First-principles data

BaN4P2 (P6_322, No. 182) | r²SCAN | density 4.59 g/cm³ | energy above competing phases 63 meV/atom | cohesive energy 4.98 eV/atom